At the PET-MAD-S 1.6 (machine-learned potential) level, the (110) surface of β-LiAl (space group Fd-3m) (9.0 Å film) shows an E_surf of 0.80 J m⁻². According to PBE, the (100) surface of MnP-type IrSi (space group Pnma) (11.1 Å film) has an E_surf of 2.49 J m⁻².